- zinc-blende gallium monophosphide (F-43m), H_i–V_Ga, charge -1, spin 1/2, about Cs symmetry: DD-PBE0 on HSE06 geometries combined contribution of all gallium atoms to the net spin magnetisation 0.09 electrons, combined contribution of all hydrogen atoms to the net spin magnetisation 0.02 electrons, combined contribution of all phosphorus atoms to the net spin magnetisation 0.89 electrons
- wurtzite gallium mononitride (P63mc), Li_Ga–Ge_Ga, charge +1, spin 1, about C1 symmetry: DD-PBE0 on HSE06 geometries combined contribution of all gallium atoms to the net spin magnetisation -0.03 electrons, combined contribution of all germanium atoms to the net spin magnetisation 0.00 electrons, combined contribution of all lithium atoms to the net spin magnetisation 0.06 electrons, combined contribution of all nitrogen atoms to the net spin magnetisation 1.97 electrons
- HfZrO4 (Pc), Ga on Hf's site next to Ti on Hf's site, polar orthorhombic phase, Hf and Zr in alternate (001) planes, charge 0, spin 1/2, about C1 symmetry: PBEsol on HSE06 geometries (remark: a lower, rearranged state exists) combined contribution of all gallium atoms to the net spin magnetisation 0.00 electrons, combined contribution of all hafnium atoms to the net spin magnetisation 0.00 electrons, combined contribution of all oxygen atoms to the net spin magnetisation 1.03 electrons, combined contribution of all titanium atoms to the net spin magnetisation -0.02 electrons, combined contribution of all zirconium atoms to the net spin magnetisation -0.01 electrons
- β-gallium sesquioxide, Os_Ga, charge +1, spin 1, on the Ga site with 6 O at a mean 2.00 Å, about Cs symmetry: PBEsol on HSE06 geometries combined contribution of all gallium atoms to the net spin magnetisation 0.05 electrons, combined contribution of all oxygen atoms to the net spin magnetisation 0.59 electrons, combined contribution of all osmium atoms to the net spin magnetisation 1.36 electrons